Computed values

Task: estimate the N12-SX result for 1T-SnSe₂ [P3̄m1] (biaxial ε∥ = +0.75%, (101̄0) plane).
Answer: CBM effective mass 0.38 m_e
Experimentally, unstrained SnSe2 (trigonal, P-3m1) has an electron mass of 0.4 m_e.

Q: What does revPBE0 give for Al₄InP₂Sb₃ [Imm2] ([001] axis strained uniaxially by -0.75%)?
A: The calculated Eg (direct) is 2.182 eV.